Simulation summary

We ran r2SCAN+rVV10 on MoO2Cl2 adsorbed on fluorinated monoclinic HfO2(-111), with 18.3 F per nm² (coverage 0.76 per nm², intact) (remark: the surface is metastable, as it has a lower form; a bond of the surface opens) and found that its shortest bond from adsorbate Mo to surface F is 2.34 Å, its shortest bond from adsorbate O to surface Hf is 2.18 Å, its largest change in Mo-O bond length on adsorption is 0.074 Å and its largest change in Mo-Cl bond length on adsorption is -0.024 Å.